zinc-blende Si0.5Ge0.5 (F-43m), (V(Si)–V(Ge)) defect complex, an ordered alloy, charge -1, spin 1/2, about C1 symmetry, nucleus: Ge with 3 Si at 2.41 to 2.49 Å, 3.61 Å from the atom with the most spin by HSE (remark: the ground state is unsure; sensitive to the k-mesh; rough, as it's sensitive to the k-mesh; the isotropic part lacks core polarization) -> ⁷³Ge hyperfine principal value A1 (ordered by increasing magnitude) -117 MHz, principal HFCC A(⁷³Ge), intermediate in magnitude -118 MHz, principal component of A(⁷³Ge) with the largest absolute value -137 MHz